crystal & system & method & remark & result \\
\hline
fully oxygen-covered TiN(111), with the O adatoms extending the N sublattice and a third of them carrying H & surface O atom (bonded to 3 Ti, and to Hf of the adsorbate; 0.2 Å above the adsorbate-free surface's top heavy atom) beside intact adsorbed HfI4, 1.08 nm⁻² coverage & r2SCAN+rVV10 & an idealized termination & d_O-Ti 2.17 Å; O–Hf bond length to the adsorbate 2.02 Å \\
(001)-oriented anatase TiO$_2$ after surface hydroxylation (4.7 × 10¹⁴ terminal OH groups/cm²) & surface O atom (bonded to Ti; accepting an H bond from N, accepting 2 H bonds from O; 0.3 Å below the adsorbate-free surface's top heavy atom) beside reacted SiMe3(NMe2) (turned into C5H16NSi (with H from the slab, with no bond to the surface)), 0.78 nm⁻² coverage & r2SCAN+rVV10 & the real surface's full reconstruction is left out; other products may be lower & d_O-Ti 1.72 Å; minimum H···A hydrogen-bond distance with this atom as acceptor A and O as donor 1.54 Å; H···A hydrogen-bond length (accepted from N) 1.57 Å \\